Calculations on charge-compensated Y/Gd co-doped polar orthorhombic ZrO2 (Pca2_1) with Y on 6.25% and Gd on 6.25% of cation sites and vacancies on 3.12% of O sites (zero pressure, one Zr28Y2Gd2O62 SQS) with r²SCAN+rVV10 (remark: a more distorted form of the stress-free polar phase is lower) yield an average clamped static dielectric constant of 26.3, a low-frequency dielectric constant along [100], the long axis, at constant strain of 20.7, a b-axis static k value at fixed strain of 25.7 and a clamped static relative permittivity along the polar axis c of 32.6. With LDA, we obtain for O-deficient t-HfO2 (P42/nmc) with 1.56% of O sites vacant and uncompensated (clamping: polar-phase (001) plane at -2% biaxial strain, orientation: lowest in energy for this phase, cell: Hf32O63) (remark: the same calculation in r2SCAN+rVV10 missed its lab check; functionals disagree widely) an average clamped static dielectric constant of 56.6, a static relative permittivity perpendicular to the film (constant strain, fourfold axis normal to the film) of 17.9, a minimum principal static dielectric constant (clamped, constant strain) of 17.9, an intermediate principal static dielectric constant (strain-clamped) of 63.2 and a maximum principal value of the clamped static dielectric tensor (constant strain) of 88.9. Calculations on perovskite-structured BaZrO3 ((001)-oriented film under -1% biaxial strain, space group I4/mcm, pseudocubic axes with a ≤ b, single domain, 0 K, constant strain) with PBEsol (remark: not checked against measurements) yield an average static dielectric constant of 48.0, an out-of-plane static dielectric constant of 54.7, a static relative permittivity along the a axis of 44.7, a b-axis static dielectric constant of 44.7 and a static permittivity parallel to the c axis of 54.7. With LDA, we obtain for tetragonal (P42/nmc) ZrO2 with Y on 12.5% of the cation sites, Ti on 6.25% of the cation sites and compensating vacancies on 3.12% of the O sites (stress-free, one quasi-random Zr26Y4Ti2O62 cell) (remark: the same calculation in r2SCAN+rVV10 missed its lab check; the cell is held, and may deform if free) an average clamped static dielectric constant of 31.7, a minimum principal static dielectric constant (clamped, constant strain) of 27.8, an intermediate principal static dielectric constant (strain-clamped) of 32.6 and a maximum principal value of the clamped static dielectric tensor (constant strain) of 34.8. Calculations on polar orthorhombic (Pca21) HfO2 with Ti on 12.5% of the cation sites (stress-free, one quasi-random Hf28Ti4O64 cell) with LDA yield an average clamped static dielectric constant of 24.5, a low-frequency dielectric constant along [100], the long axis, at constant strain of 22.0, a b-axis static k value at fixed strain of 27.4 and a clamped static relative permittivity along the polar axis c of 24.0. Calculations on perovskite SrTiO3 with 1 Ga substituting for Ti and 1 H interstitial per 4 formula units (most favorable arrangement found, cell and ions relaxed, space group Pm, pseudo-cubic axes with a ≤ b ≤ c, monodomain fixed-strain response at 0 K) with LDA (remark: the same calculation in r2SCAN+rVV10 missed its lab check; functionals disagree over twofold along one direction; the cell is polar, so this may be a frozen ferroelectric's response; omits the quantum motion that keeps real SrTiO3 non-polar) yield an average static dielectric constant of 86.0, a static relative permittivity along the a axis of 54.5, a b-axis static dielectric constant of 93.5 and a static permittivity parallel to the c axis of 110. Calculations on tetragonal (P42/nmc) HfO2 with Gd on 6.25% of the cation sites, Si on 3.12% of the cation sites and compensating vacancies on 1.56% of the O sites (stress-free, one quasi-random Hf29Gd2SiO63 cell) with PBEsol (remark: the same calculation in r2SCAN+rVV10 missed its lab check; the cell is held, and may deform if free) yield an average clamped static dielectric constant of 42.7, a minimum principal static dielectric constant (clamped, constant strain) of 22.7, an intermediate principal static dielectric constant (strain-clamped) of 44.6 and a maximum principal value of the clamped static dielectric tensor (constant strain) of 60.8. Calculations on polar orthorhombic (Pca21) HfO2 with Ca on 3.12% of the cation sites and compensating vacancies on 1.56% of the O sites (zero pressure, one Hf31CaO63 SQS) with HSE06 yield an average clamped static dielectric constant of 20.8, a low-frequency dielectric constant along [100], the long axis, at constant strain of 18.4, a b-axis static k value at fixed strain of 22.0 and a clamped static relative permittivity along the polar axis c of 21.9. With r2SCAN, we obtain for polar orthorhombic (Pca21) Hf0.5Zr0.5O2 with Mg on 6.25% of the cation sites and compensating vacancies on 3.12% of the O sites ((001) film, -2% biaxial strain, one Hf15Zr15Mg2O62 SQS) (remark: not checked against measurements) an average clamped static dielectric constant of 23.3, a film k value (static, out-of-plane, fixed strain) of 27.9, a ⟨ε∞⟩ of 4.74, a low-frequency dielectric constant along [100], the long axis, at constant strain of 19.4, a b-axis static k value at fixed strain of 22.7 and a clamped static relative permittivity along the polar axis c of 27.9. With r2SCAN, we obtain for Ca-doped tetragonal (P42/nmc) HfO2 with Ca on 6.25% of cation sites and compensating vacancies on 3.12% of O sites (lattice-matched to the polar phase's (001) plane under -2% biaxial strain, own minimum-energy orientation, cation disorder from a single Hf30Ca2O62 SQS) (remark: the same calculation in r2SCAN+rVV10 missed its lab check; the tetragonal cell is distorted, and is tetragonal only on average) an average clamped static dielectric constant of 23.9, a static εzz at fixed strain, z along the film normal and the fourfold axis normal to z of 25.5, a minimum principal static dielectric constant (clamped, constant strain) of 21.4, an intermediate principal static dielectric constant (strain-clamped) of 24.7 and a maximum principal value of the clamped static dielectric tensor (constant strain) of 25.6. Calculations on tetragonal (P42/nmc) HfO2 with Ce on 6.25% of the cation sites, with the dopants filling adjacent cation planes in turn, normal to the polar phase's b axis (stress-free, Hf30Ce2O64 cell) with HSE06 (remark: the same calculation in r2SCAN+rVV10 missed its lab check; functionals disagree widely) yield an average clamped static dielectric constant of 82.6, a minimum principal static dielectric constant (clamped, constant strain) of 18.6, an intermediate principal static dielectric constant (strain-clamped) of 111.9 and a maximum principal value of the clamped static dielectric tensor (constant strain) of 117.3. Calculations on Ruddlesden-Popper Sr2TiO4 with 2 La and 2 Na substituting for Sr per 4 formula units (lowest arrangement found, stress-free, space group Cmm2, the ideal Ruddlesden-Popper cell's axes a ≤ b, single domain at 0 K and fixed strain) with PBEsol (remark: the same calculation in r2SCAN+rVV10 missed its lab check) yield an average static dielectric constant of 39.2, a static relative permittivity along the a axis of 50.7, a b-axis static dielectric constant of 49.1 and a static permittivity parallel to the c axis of 17.9.